DFT results

1. Sc6FeZn5 (space group Immm): DFT (r2SCAN) ΔH_f -0.33 eV atom⁻¹
2. C18H10Cl2N2O4 (space group P21/c): rVV10 calculated band gap 0.00 eV
3. Co6ZrSi4 (space group P-6m2, #187): BEEF-vdW (remark: doubtful: it includes the strain energy of another functional's geometry) ΔH_f -0.60 eV atom⁻¹
4. Cd4ScAlO7 (space group P63/mmc): SevenNet-0 (machine-learned potential) (remark: without LO-TO splitting) highest Γ-point phonon frequency 602 cm^-1
5. TiIr2Al5 (space group I4/mmm, #139): hybrid DFT (HSE06) (remark: without LO-TO splitting) highest Γ-point phonon frequency 375 cm^-1
6. Y5AgSe8 (space group I-4): MS2 calculated band gap 1.71 eV
7. Pd4Cu3Sn2 (space group C2/m, #12), +2% isotropic strain within the (100) plane: SevenNet-l3i5 (machine-learned potential) atomic volume 15.7 Å³/atom
8. HfTa2N (space group P4/nmm, #129): DFT (PBEsol) DOS within ~0.2 eV of E_F 0.641 states/eV per atom, shear modulus (VRH average) 81.70 GPa, Young's modulus (Voigt–Reuss–Hill average) 218.9 GPa, second-order elastic constant C11 294.9 GPa, second-order elastic constant C12 197.8 GPa, second-order elastic constant C13 177.0 GPa